Formula & Space group & Functional & Lowest optical phonon frequency at Γ (imaginary shown as negative) [1/cm] \\
\hline
ZnTiH6 & R-3m & PET-MAD-S 1.6 (machine-learned potential) & -649.5 \\
NbRu₄Al₃ & Cmmm & PET-MAD-S 1.6 (machine-learned potential) & 139.3 \\